{"compound": "Pb2SnTeO4Br2", "space_group": "#38", "method": "HSE06", "effective mass of electrons [mₑ]": 0.32}
{"compound": "Na5HCl4", "space_group": "#139", "method": "TPSS", "effective mass of electrons [mₑ]": 0.43}
{"compound": "Pb4CaTeSe4", "space_group": "#87", "method": "r2SCAN", "effective mass of electrons [mₑ]": 0.21}
{"compound": "CaZnSi2N4", "space_group": "I-4", "method": "LDA", "effective mass of electrons [mₑ]": 0.38}
{"compound": "ScRbGeBr6", "space_group": "#149", "method": "LDA", "remark": "doubtful", "effective mass of electrons [mₑ]": 7.31}
{"compound": "W3MoS8", "space_group": "Pm", "system": "sheet, 1 layer", "method": "r2SCAN+D3(BJ)", "effective mass of electrons [mₑ]": 0.35}
{"compound": "ReSeTe", "space_group": "#216", "method": "r2SCAN", "remark": "doubtful: the gap is so narrow that the bands may be inverted", "effective mass of electrons [mₑ]": 0.44}
{"compound": "AuCuCs2Cl2Br4", "space_group": "#139", "method": "r2SCAN+D3(BJ)+SOC", "effective mass of electrons [mₑ]": 0.28}
{"compound": "HgZnMg2Se2Te2", "space_group": "#38", "method": "PBEsol", "effective mass of electrons [mₑ]": 0.09}
{"compound": "Sn2BaO3", "space_group": "#15", "method": "HISS+SOC", "remark": "doubtful", "effective mass of electrons [mₑ]": 0.56}
{"compound": "Ti2Pt2GaSb", "space_group": "I-42d", "method": "rev-vdW-DF2", "remark": "doubtful", "effective mass of electrons [mₑ]": 0.62}
{"compound": "Cu2Al2STe3", "space_group": "C2", "method": "LDA", "effective mass of electrons [mₑ]": 0.18}
{"compound": "BiSbSe3", "space_group": "#31", "system": "two-dimensional crystal, 2 layers", "method": "r2SCAN+D4", "effective mass of electrons [mₑ]": 0.19}
{"compound": "In2Al5GaSb2As6", "space_group": "Fmm2", "method": "r2SCAN", "effective mass of electrons [mₑ]": 0.11}
{"compound": "Al8Cd2Sb2AsP5Se2", "space_group": "#6", "method": "EV93", "remark": "doubtful", "effective mass of electrons [mₑ]": 0.44}
{"compound": "PbSnTe2", "space_group": "Amm2", "system": "sheet, 3 layers", "method": "LDA", "effective mass of electrons [mₑ]": 0.10}
{"compound": "LiNaCs2Ge2F12", "space_group": "#5", "method": "optB88-vdW", "effective mass of electrons [mₑ]": 0.62}
{"compound": "Cd3HgS4", "space_group": "Amm2", "method": "r2SCAN", "effective mass of electrons [mₑ]": 0.11}
{"compound": "ZnMg3Hg2Be6Te12", "space_group": "#8", "method": "HSEsol", "remark": "doubtful", "effective mass of electrons [mₑ]": 0.34}
{"compound": "HgZnS2", "space_group": "Pmc21", "method": "r2SCAN+D3(BJ)-ATM", "effective mass of electrons [mₑ]": 0.12}
{"compound": "In2Al3Ga3Te4S4", "space_group": "Cm", "method": "r2SCAN+D3(BJ)", "remark": "doubtful: the gap is so narrow that the bands may be inverted", "effective mass of electrons [mₑ]": 0.29}
{"compound": "LiH2N", "space_group": "#15", "system": "two-dimensional crystal, 2 layers", "method": "GLLB-SC", "effective mass of electrons [mₑ]": 0.68}
{"compound": "Ca2Cd2P3", "space_group": "C2/m", "method": "PBEsol", "effective mass of electrons [mₑ]": 0.23}
{"compound": "Sr4SiGeO8", "space_group": "Pc", "method": "PBEsol", "effective mass of electrons [mₑ]": 0.42}
{"compound": "LaYCu2O4", "space_group": "P-3m1", "method": "r2SCAN", "effective mass of electrons [mₑ]": 0.86}
{"compound": "Na3BrI2", "space_group": "I4/mmm", "method": "BLYP", "effective mass of electrons [mₑ]": 0.30}
{"compound": "TiCaBaSe4", "space_group": "#11", "method": "PBEsol", "effective mass of electrons [mₑ]": 1.01}
{"compound": "K8Au4P2BiSb", "space_group": "#44", "method": "PBEsol", "effective mass of electrons [mₑ]": 0.32}
{"compound": "ordered HfS1.2Se0.8", "space_group": "#12", "system": "two-dimensional crystal, 1 layer", "method": "r2SCAN+D3(BJ)", "remark": "doubtful", "effective mass of electrons [mₑ]": 0.58}
{"compound": "K3RbTe2Br8I4", "space_group": "#6", "method": "r2SCAN", "effective mass of electrons [mₑ]": 0.58}
{"compound": "Cd4MgS3Te2", "space_group": "#119", "method": "LDA", "effective mass of electrons [mₑ]": 0.10}
{"compound": "MoWS3Se", "space_group": "#10", "system": "two-dimensional crystal, 1 layer", "method": "HSE06+D3", "effective mass of electrons [mₑ]": 0.38}